Calculated properties

silver metagermanate (space group #9) was studied in DFT (r2SCAN), where its avg. 1NN shell distance (Ag site) equals 2.255 Å.